First-principles data

At the PBE+D3 level, a freestanding sheet of Bi₂Te₂S shows a computed direct band gap of 1.298 eV.

According to HSE06@PBE, rhombohedral YAlO₃ (yttrium orthoaluminate) [No. 148] ((0001) biaxial strain, ε = +1.5%) has a computed direct band gap of 6.522 eV.

According to GGA-PBE, monoclinic Sc₂AlGaO₆ [No. 8] ((010) biaxial strain, ε = -2.4%) has a computed direct band gap of 2.918 eV.

At the HSE level, CdZnS2 [P-4m2] shows a computed direct band gap of 2.467 eV.

According to GGA-PBEsol, InHF2 [P4/mmm] has a computed direct band gap of 2.052 eV.

According to optB88-vdW, tetragonal KLaZr₂O₆ [No. 123] has a computed direct band gap of 3.229 eV.

According to HSE06@PBE, trigonal GaAlN₂ [No. 156] ((0001) biaxial strain, ε = +1%) has a computed direct band gap of 4.104 eV.

At the HSE level, tetragonal Sr₂ScTaO₆ [No. 123] (lattice fixed to that of Sr₂FeTaO₆) shows a computed direct band gap of 2.723 eV.